First-principles data

Crystal; System; Functional; Remark; Result
amorphous In-Ga-Zn oxide (In:Ga:Zn = 1:1:2); "Zn atom (bonded to 5 O; to 4 O without the defect; 1.85 Å from the defect) at an O vacancy (charge +2; the missing O was bonded to 2 In and 2 Zn; nearest metals Zn at 1.8 Å, In at 2.3 Å, In at 2.3 Å, Zn at 2.8 Å and Ga at 3.3 Å)"; DFT-r2SCAN; "such values missed their lab check; a learned potential made the glass"; "⁶⁷Zn quadrupole coupling constant (C_Q) -17.5 MHz; EFG asymmetry parameter η 0.73"
amorphous Ga-Zn oxide (Ga:Zn = 1:2); Zn atom (bonded to 4 O at 1.90 to 2.09 Å), defect-free, quenched sample 7; LAK on r²SCAN geometries; "such values missed their lab check; a learned potential made the glass"; ⁶⁷Zn quadrupole coupling constant (C_Q) 37.2 MHz
amorphous oxide of Ga and Zn in the atomic ratio 1:1; Zn atom (bonded to 4 O at 1.90 to 2.06 Å) (the lower in coupling of 2 such), quenched structure 3, no defects; r²SCAN with semicore states; "such values missed their lab check; a learned potential made the glass"; ⁶⁷Zn quadrupole coupling constant (C_Q) -27.3 MHz
amorphous oxide of In and Zn in the atomic ratio 1:5; Zn atom (bonded to 4 O at 1.94 to 2.08 Å), quenched structure 3, no defects; LAK on r²SCAN geometries; "such values missed their lab check; a learned potential made the glass"; ⁶⁷Zn quadrupole coupling constant (C_Q) 23.8 MHz
amorphous oxide of Ga and Zn in the atomic ratio 1:5; "Zn atom (bonded to 4 O; to 5 O without the defect; 2.40 Å from the defect) at an O vacancy holding one H (charge +1; as H on metal; the missing O was bonded to 5 Zn; nearest metals Zn at 2.1 Å, Zn at 2.1 Å, Zn at 2.4 Å, Zn at 2.4 Å and Zn at 2.8 Å)"; LAK on r²SCAN geometries; "such values missed their lab check; a learned potential made the glass"; ⁶⁷Zn quadrupole coupling constant (C_Q) -23.1 MHz
amorphous In-Zn oxide (In:Zn = 1:3); "Zn atom (bonded to 4 O; 3.65 Å from the defect) at interstitial H (charge -1; as H on metal; nearest metals In at 1.8 Å, Zn at 2.5 Å, Zn at 2.6 Å, Zn at 2.7 Å and Zn at 3.2 Å)"; HSE06 on r²SCAN geometries; "such values missed their lab check; a learned potential made the glass; usually not the lowest form at this charge"; ⁶⁷Zn quadrupole coupling constant (C_Q) -17.2 MHz
amorphous In-Ga-Zn-O (In:Ga:Zn = 1:3:6); "Zn atom (bonded to 4 O and 1 H; to 4 O without the defect; 1.88 Å from the defect) at interstitial H (charge -1; as H on metal; nearest metals Zn at 1.6 Å, Zn at 1.9 Å, Zn at 2.7 Å, Ga at 2.9 Å and Zn at 3.3 Å)"; DFT-r2SCAN; "such values missed their lab check; a learned potential made the glass; usually not the lowest form at this charge; includes a lasting rearrangement of the glass"; "⁶⁷Zn quadrupole coupling constant (C_Q) -18.8 MHz; EFG asymmetry parameter η 0.50"
amorphous In-Ga-Zn-O (In:Ga:Zn = 2:1:3); "Zn atom (bonded to 4 O; 3.67 Å from the defect) at an O vacancy with one H 3.7 Å away (charge +1; as H on metal; the missing O was bonded to 3 In and 2 Zn; the metals nearest to the vacant site are Zn at 2.2 Å, In at 2.2 Å, In at 2.3 Å, In at 2.5 Å and Zn at 2.5 Å)"; LAK on r²SCAN geometries; "such values missed their lab check; a learned potential made the glass"; ⁶⁷Zn quadrupole coupling constant (C_Q) 26.3 MHz
amorphous In-Zn oxide (In:Zn = 2:1); "Zn atom (bonded to 5 O; 3.89 Å from the defect) at interstitial H (charge -1; as H on metal; nearest metals Zn at 1.8 Å, In at 1.9 Å, Zn at 2.3 Å, Zn at 2.9 Å and In at 3.5 Å)"; HSE06 on r²SCAN geometries; "such values missed their lab check; a learned potential made the glass; usually not the lowest form at this charge"; ⁶⁷Zn quadrupole coupling constant (C_Q) 16.0 MHz
amorphous oxide of In and Zn in the atomic ratio 1:2; Zn atom (bonded to 5 O at 1.97 to 2.35 Å), quenched structure 3, no defects; r²SCAN with semicore states; "such values missed their lab check; a learned potential made the glass"; ⁶⁷Zn quadrupole coupling constant (C_Q) 26.2 MHz
amorphous In-Ga-Zn-O (In:Ga:Zn = 2:1:2); "Zn atom (bonded to 4 O; 3.04 Å from the defect) at interstitial H (charge -1; as H on metal; nearest metals Zn at 1.6 Å, Ga at 2.9 Å, In at 3.0 Å, Zn at 3.0 Å and In at 3.5 Å)"; DFT-r2SCAN; "such values missed their lab check; a learned potential made the glass; usually not the lowest form at this charge"; "⁶⁷Zn quadrupole coupling constant (C_Q) -21.2 MHz; EFG asymmetry parameter η 0.43"
amorphous oxide of In and Zn in the atomic ratio 5:1; Zn atom (bonded to 4 O at 1.94 to 2.05 Å), quenched structure 6, no defects; r²SCAN with semicore states; "such values missed their lab check; a learned potential made the glass"; ⁶⁷Zn quadrupole coupling constant (C_Q) -21.8 MHz
amorphous In-Ga-Zn-O (In:Ga:Zn = 1:2:1); "Zn atom (bonded to 4 O; 3.23 Å from the defect) at interstitial H (charge +1; as a hydroxyl; nearest metals In at 2.6 Å, Zn at 2.7 Å, In at 2.8 Å, Zn at 2.9 Å and In at 3.0 Å)"; DFT-r2SCAN; "such values missed their lab check; a learned potential made the glass"; "⁶⁷Zn quadrupole coupling constant (C_Q) 32.1 MHz; EFG asymmetry parameter η 0.76"
amorphous oxide of Ga and Zn in the atomic ratio 2:1; Zn atom (bonded to 3 O at 1.86 to 1.93 Å), quenched structure 8, no defects; LAK on r²SCAN geometries; "such values missed their lab check; a learned potential made the glass"; ⁶⁷Zn quadrupole coupling constant (C_Q) 50.3 MHz
amorphous oxide of Ga and Zn in the atomic ratio 5:1; "Zn atom (bonded to 4 O; 3.21 Å from the defect) at interstitial H (charge -1; as a hydroxyl; nearest metals Ga at 2.3 Å, Ga at 2.4 Å, Ga at 2.4 Å, Zn at 2.7 Å and Ga at 3.1 Å)"; LAK on r²SCAN geometries; "such values missed their lab check; a learned potential made the glass; metals trap two of the electrons; includes a lasting rearrangement of the glass"; ⁶⁷Zn quadrupole coupling constant (C_Q) -20.6 MHz
amorphous In-Ga-Zn-O (In:Ga:Zn = 4:1:1); "Zn atom (bonded to 4 O; 2.31 Å from the defect) at an O vacancy holding two H (charge 0; as two H on metals; the missing O was bonded to 3 In; nearest metals In at 2.1 Å, In at 2.2 Å, In at 2.2 Å, In at 3.0 Å and In at 3.4 Å)"; HSE06 on r²SCAN geometries; "such values missed their lab check; a learned potential made the glass"; ⁶⁷Zn quadrupole coupling constant (C_Q) 23.3 MHz
amorphous In-Ga-Zn-O (In:Ga:Zn = 1:1:4); Zn atom (bonded to 4 O at 1.96 to 2.00 Å), quenched structure 6, no defects; LAK on r²SCAN geometries; "such values missed their lab check; a learned potential made the glass"; ⁶⁷Zn quadrupole coupling constant (C_Q) -19.1 MHz
amorphous In-Ga-Zn-O (In:Ga:Zn = 3:1:1); "Zn atom (with a share of the trapped electrons; neighbours O at 1.91, 1.97 and 2.05 Å; nearest metal In at 2.52 Å; 4.36 Å from the defect) at interstitial H (charge -1; as a hydroxyl; nearest metals In at 2.4 Å, In at 2.7 Å, In at 2.7 Å, In at 3.0 Å and Ga at 3.2 Å)"; HSE06 on r²SCAN geometries; "such values missed their lab check; a learned potential made the glass; the structure isn't a minimum in HSE06; it may ionize in a larger cell; metals trap two of the electrons, and in HSE06 such forms are almost never as stable as charge +1"; "⁶⁷Zn quadrupole coupling constant (C_Q) -17.6 MHz; EFG asymmetry parameter η 0.58"